DFT results

rhombohedral CrAuO2 (space group R-3m) was studied in rSCAN (remark: not the ground state), where its net magnetic moment equals 0.75 μB per atom.
Within PBEsol, orthorhombic TiGd2N3 (space group Immm) (biaxial ε∥ = +2%, (100) plane) is found to have a net magnetic moment of 2.31 μB per atom.
orthorhombic MnZrCaSrO6 (space group Pmmm) was studied in SCAN, where its net magnetic moment equals 0.30 μB per atom.
monoclinic Co2RhIr (space group Cm) (uniaxial strain ε = +2% along [010]) was studied in optB88-vdW, where its net magnetic moment equals 0.60 μB per atom.
Within BLYP, trigonal Mn2CaSb2 (space group P-3m1) (-2.4% biaxial (0001) strain at constant perpendicular cell length) is found to have a net magnetic moment of 0.00 μB per atom.
Within PBE, orthorhombic chromium arsenide (-2.4% biaxial (100) strain at constant perpendicular cell length) is found to have a net magnetic moment of 1.16 μB per atom. Experiment gives CrAs (zincblende, F-43m) a saturation moment per atom of 1.5 μB (film, 300 K, epitaxial on GaAs(001), field in plane, SQUID magnetometry).
rhombohedral NiCo (space group R-3m) was studied in r2SCAN, where its net magnetic moment equals 1.25 μB per atom. Experimentally, Co0.5Ni0.5 (alloy, fcc, Fm-3m) has a saturation moment per atom of 1.173 μB (298 K).
Within LAK, Na4RuO4 (space group I4/m) is found to have a net magnetic moment of 0.22 μB per atom.